| Crystal | Space group | Case | Theory | Remark | Result |
|---|---|---|---|---|---|
| tetragonal LaCu6Si2 | P4/mmm | neutral Cu vacancy (8-fold site), 36-atom cell | r²SCAN | - | near-Fermi-level density of states (DOS, window half-width ≈ 0.4 eV) 0.346 states/eV per atom |
| rhombohedral MgHfAs2 | R3m | - | HSE06 | - | calculated E_g 0.00 eV |
| orthorhombic SrCaMnSe3 | Cmcm | Fe substituting for Mn, 1 in 6 | PBEsol | not the ground state | total spin moment per cell 29 Bohr magnetons; maximum atom-resolved spin moment 4.074 Bohr magnetons |
| hexagonal Y2Ni3Cu | P6_3/mmc | neutral Cu antisite on the Y site, 36-atom cell | r²SCAN | - | average outward displacement of the defect's nearest neighbors -0.051 Å; maximum atomic displacement in the host lattice 0.650 Å |
| L12 NbRu3 | Pm-3m | As substituting for Ru, 1 in 24 | r²SCAN | - | near-Fermi-level density of states (DOS, window half-width ≈ 0.4 eV) 0.941 states/eV per atom |
| orthorhombic ErSeO3Cl | Pnma | - | r²SCAN | - | maximum atom-resolved spin moment 2.917 Bohr magnetons |
| Ca3STe2 | P63/mmc | (10-10) surface, 11.0 Å film | PBEsol | doubtful: the cells may differ in a second way, such as a distortion that only some of them made, so their differences needn't come from the stated change | electron affinity (EA) 3.70 eV |
| cubic BaB6 (311) surface | Pm-3m | 3.8 Å film | HSE12s | doubtful: the gap is so narrow that the bands may be crossed or inverted | calculated E_g 0.11 eV |
| cubic Cs2NaAlF6 | Fm-3m | neutral Na antisite on the Al site, 40-atom cell, from the pure elements | r²SCAN | - | formation enthalpy 11.59 eV |
| anatase (TiO2) | - | Pd substituting for Ti, 25% Pd | HSE06 | - | length of lattice vector a 3.816 Å; c-axis lattice parameter 9.381 Å; mean dopant-site bond length (CN = 6) 1.971 Å; change in cell volume per atom 0.772 % |
| monoclinic Cu2HgSnS3Se | Cm | Cl substituting for Se, 1 in 4 | N12 | - | ΔE_sub 0.19 eV |
| tetragonal Cs2GeF2Cl4 | I4/mmm | - | HSE06 | - | calculated maximum bandgap in the neighbourhood of the Fermi energy 4.564 eV; calculated occupied-unoccupied gap 4.564 eV |
| orthorhombic Ta4TiNb4 | Fmmm | - | r²SCAN | - | ΔH_f 0.02 eV/atom |
| HfSn2S6 | - | Bi substituting for Sn in a sheet, 1 in 8 | PBEsol | doubtful | total spin moment per cell 0.500 Bohr magnetons; maximum atom-resolved spin moment 0.043 Bohr magnetons |
| LuOBr | - | two-dimensional (2D) nanosheet | optPBE-vdW | - | electron affinity (EA) 3.45 eV |
| SrIr2In2 | P4/nmm | (100) surface, 6.7 Å film | HSEsol | - | WF 3.71 eV |
| tetragonal La2Ag4InGa3 | P-4m2 | Si substituting for In, 1 in 4 | PET-MAD-S 1.6 (machine-learned potential) | - | ΔE_sub 0.08 eV |
| tetragonal CdGa2GeN4 | I-42m | - | vdW-DF2 | doubtful | m_h* (harmonic average over directions) 0.209 m0 |
| monoclinic Pt2SnSb3 | Pm | - | PBEsol | - | near-Fermi-level density of states (DOS, window half-width ≈ 0.4 eV) 0.281 states/eV per atom |
| tetragonal Hf2Ga2Al | P4/mbm | - | TM | - | near-Fermi-level density of states (DOS, window half-width ≈ 0.4 eV) 0.444 states/eV per atom |
| BeZn4Te5 | R3m | Li substituting for Zn (site 3 of 4), 1 in 16 | HSE06 | doubtful: it includes the strain energy of another functional's geometry | ΔE_sub 0.43 eV |
| Sr2Pt4AlSi3 | P-4m2 | neutral Al-on-Sr antisite, 30-atom cell, from the pure elements | HSE06 | doubtful: it includes the strain energy of another functional's geometry | formation enthalpy 2.85 eV |
| tetragonal HfGeO4 | P4/nbm | neutral Ge vacancy, 48-atom cell, from the pure elements | PBEsol | - | formation enthalpy 11.31 eV |
| MgLa2GeO6 | R-3 | Nb substituting for La, 1 in 8 | PBEsol | - | total spin moment per cell 1.998 Bohr magnetons; maximum atom-resolved spin moment 1.372 Bohr magnetons |